In₂Ga₃ScN₆ (indium gallium scandium nitride) (Pm); GFN1-xTB (tight binding); mean atomic volume 13.2 A^3/atom
CCsN(010) surface (Amm2), d_slab = 8.6 Å; PBEsol; surface energy per unit area 0.13 J/m^2